Calculated properties

Crystal; Space group; Theory; Remark; Result
orthorhombic SrSnO3; Pnma; r2SCAN meta-GGA; -; "highest hole effective mass in any crystal direction 2.34 m_e; energy separation between the highest and second-highest valence bands at the VBM k-point 0.00 eV; minimum energy spacing between the highest and second-highest valence bands near the band edge 0.00 eV; energy separation between the VBM and the opposite-spin valence band edge 0.00 eV"
CIPS (CuInP2S6); Cc; r2SCAN meta-GGA; or more; highest hole effective mass in any crystal direction 50 m_e
Ag5SiO4; Pnnm; r2SCAN meta-GGA; -; "highest hole effective mass in any crystal direction 2.43 m_e; energy separation between the highest and second-highest valence bands at the VBM k-point 0.11 eV; minimum energy spacing between the highest and second-highest valence bands near the band edge 0.05 eV; energy separation between the VBM and the opposite-spin valence band edge 0.00 eV"